Computed values

Ba4Fe2PtO10 [#64] by r2SCAN+U shifted to the HSE06 gap → refractive index in the long-wavelength limit 2.99, ion-clamped dielectric constant 8.94, n(589 nm) 2.06, optical anisotropy Δn in the long-wavelength limit 0.621, birefringence Δn at 589 nm 0.923, absorption threshold for vertical transitions at α = 1 μm⁻¹ 0.94 eV
K3Tm3NpS8 [#166] by r2SCAN+rVV10 shifted to the HSE06 gap → refractive index in the long-wavelength limit 2.09, ion-clamped dielectric constant 4.37, n(589 nm) 2.16, optical anisotropy Δn in the long-wavelength limit 0.139, birefringence Δn at 589 nm 0.169, Abbe number V_d 19
BiSe2 [C2/m] by r2SCAN+rVV10 shifted to the HSE06 gap → refractive index in the long-wavelength limit 3.84, ion-clamped dielectric constant 14.7, n(589 nm) 4.34, optical anisotropy Δn in the long-wavelength limit 0.517, birefringence Δn at 589 nm 1.460, absorption threshold for vertical transitions at α = 1 μm⁻¹ 1.13 eV
AmS2I2 [#2] by r2SCAN+rVV10 shifted to the HSE06 gap → refractive index in the long-wavelength limit 3.18, ion-clamped dielectric constant 10.1, n(589 nm) 1.76, optical anisotropy Δn in the long-wavelength limit 0.759, birefringence Δn at 589 nm 0.772, absorption threshold for vertical transitions at α = 1 μm⁻¹ 0.79 eV
Ba2Be2O(BO3)2 [#188] by r2SCAN shifted to the HSE06 gap → refractive index in the long-wavelength limit 1.71, ion-clamped dielectric constant 2.93, n(589 nm) 1.73, optical anisotropy Δn in the long-wavelength limit 0.033, birefringence Δn at 589 nm 0.034, Abbe number V_d 61
IrSeBr [P3m1] by r2SCAN+rVV10 shifted to the HSE06 gap → refractive index in the long-wavelength limit 3.00, ion-clamped dielectric constant 9.02, n(589 nm) 3.50, optical anisotropy Δn in the long-wavelength limit 0.482, birefringence Δn at 589 nm 0.537, absorption threshold for vertical transitions at α = 1 μm⁻¹ 2.31 eV
Cs2CeFe2O6 [#166] by r2SCAN+U shifted to the HSE06 gap → refractive index in the long-wavelength limit 1.96, ion-clamped dielectric constant 3.85, n(589 nm) 2.06, optical anisotropy Δn in the long-wavelength limit 0.200, birefringence Δn at 589 nm 0.246, absorption threshold for vertical transitions at α = 1 μm⁻¹ 2.75 eV
C8H6O4 [P-1] by r2SCAN+rVV10 shifted to the HSE06 gap → refractive index in the long-wavelength limit 1.82, ion-clamped dielectric constant 3.30, n(589 nm) 1.89, optical anisotropy Δn in the long-wavelength limit 0.565, birefringence Δn at 589 nm 0.678, Abbe number V_d 13
AcPtI [#164] by r2SCAN+rVV10 shifted to the HSE06 gap → refractive index in the long-wavelength limit 3.58, ion-clamped dielectric constant 12.8, n(589 nm) 3.63, optical anisotropy Δn in the long-wavelength limit 1.177, birefringence Δn at 589 nm 1.383, absorption threshold for vertical transitions at α = 1 μm⁻¹ 1.17 eV
Cs3AcNp2O9 [#164] by r2SCAN shifted to the HSE06 gap → refractive index in the long-wavelength limit 2.11, ion-clamped dielectric constant 4.44, n(589 nm) 2.18, optical anisotropy Δn in the long-wavelength limit 0.001, birefringence Δn at 589 nm 0.002, Abbe number V_d 19
K2Na3InO4 [#58] by r2SCAN shifted to the HSE06 gap → refractive index in the long-wavelength limit 1.69, ion-clamped dielectric constant 2.87, n(589 nm) 1.74, optical anisotropy Δn in the long-wavelength limit 0.010, birefringence Δn at 589 nm 0.009, Abbe number V_d 18
DyAg5F8 [I-4] by r2SCAN shifted to the HSE06 gap → refractive index in the long-wavelength limit 1.79, ion-clamped dielectric constant 3.19, n(589 nm) 1.82, optical anisotropy Δn in the long-wavelength limit 0.005, birefringence Δn at 589 nm 0.010, absorption threshold for vertical transitions at α = 1 μm⁻¹ 3.28 eV
Li2MgSiO4 [P21/c] by r2SCAN shifted to the HSE06 gap → refractive index in the long-wavelength limit 1.57, ion-clamped dielectric constant 2.48, n(589 nm) 1.59, optical anisotropy Δn in the long-wavelength limit 0.007, birefringence Δn at 589 nm 0.007, Abbe number V_d 71
Na2NpO3 [#12] by r2SCAN shifted to the HSE06 gap → refractive index in the long-wavelength limit 1.85, ion-clamped dielectric constant 3.42, n(589 nm) 1.89, optical anisotropy Δn in the long-wavelength limit 0.145, birefringence Δn at 589 nm 0.179, Abbe number V_d 22
Ca6Sn2NCl [#225] by r2SCAN+rVV10 shifted to the HSE06 gap → refractive index in the long-wavelength limit 3.81, ion-clamped dielectric constant 14.6, n(589 nm) 3.79, absorption threshold for vertical transitions at α = 1 μm⁻¹ 0.51 eV, calculated blueshift of the absorption onset from the bandgap 0.01 eV, absorption threshold for vertical transitions at α = 10 μm⁻¹ 1.14 eV
RbFe2PdCl8 [C2/m] by r2SCAN+U+rVV10 shifted to the HSE06 gap → refractive index in the long-wavelength limit 2.06, ion-clamped dielectric constant 4.23, optical anisotropy Δn in the long-wavelength limit 0.391, birefringence Δn at 589 nm 1.939, absorption threshold for vertical transitions at α = 1 μm⁻¹ 1.56 eV, calculated blueshift of the absorption onset from the bandgap 0.03 eV
AgAuAl2Te4 [#82] by r2SCAN+rVV10 shifted to the HSE06 gap → refractive index in the long-wavelength limit 2.91, ion-clamped dielectric constant 8.44, n(589 nm) 3.37, optical anisotropy Δn in the long-wavelength limit 0.042, birefringence Δn at 589 nm 0.080, absorption threshold for vertical transitions at α = 1 μm⁻¹ 1.79 eV
KCuMgS2 [P2/c] by r2SCAN shifted to the HSE06 gap → refractive index in the long-wavelength limit 2.01, ion-clamped dielectric constant 4.06, n(589 nm) 2.09, optical anisotropy Δn in the long-wavelength limit 0.053, birefringence Δn at 589 nm 0.066, Abbe number V_d 18
Cs2NaMoBr6 [#225] by r2SCAN+U+rVV10 shifted to the HSE06 gap → refractive index in the long-wavelength limit 1.89, ion-clamped dielectric constant 3.56, n(589 nm) 1.95, Abbe number V_d 20, absorption threshold for vertical transitions at α = 1 μm⁻¹ 3.73 eV, calculated blueshift of the absorption onset from the bandgap 0.63 eV
Ag2CdSiTe3Se [#8] by r2SCAN+rVV10 shifted to the HSE06 gap → refractive index in the long-wavelength limit 2.89, ion-clamped dielectric constant 8.34, n(589 nm) 3.28, optical anisotropy Δn in the long-wavelength limit 0.105, birefringence Δn at 589 nm 0.274, absorption threshold for vertical transitions at α = 1 μm⁻¹ 1.27 eV
K2ZrGe2O7 [#15] by r2SCAN shifted to the HSE06 gap → refractive index in the long-wavelength limit 1.75, ion-clamped dielectric constant 3.06, n(589 nm) 1.77, optical anisotropy Δn in the long-wavelength limit 0.053, birefringence Δn at 589 nm 0.057, Abbe number V_d 47
CaMgTi2O6 [#146] by r2SCAN shifted to the HSE06 gap → refractive index in the long-wavelength limit 2.05, ion-clamped dielectric constant 4.21, n(589 nm) 2.10, optical anisotropy Δn in the long-wavelength limit 0.147, birefringence Δn at 589 nm 0.163, Abbe number V_d 30
Ce4O3Cl4 [#25] by r2SCAN+U shifted to the HSE06 gap → refractive index in the long-wavelength limit 2.36, ion-clamped dielectric constant 5.55, n(589 nm) 2.31, optical anisotropy Δn in the long-wavelength limit 0.120, birefringence Δn at 589 nm 0.253, absorption threshold for vertical transitions at α = 1 μm⁻¹ 1.54 eV
C14H34B18CoOS4 [#1] by r2SCAN+rVV10 shifted to the HSE06 gap → refractive index in the long-wavelength limit 1.91, ion-clamped dielectric constant 3.66, n(589 nm) 2.02, optical anisotropy Δn in the long-wavelength limit 0.371, birefringence Δn at 589 nm 0.523, absorption threshold for vertical transitions at α = 1 μm⁻¹ 2.75 eV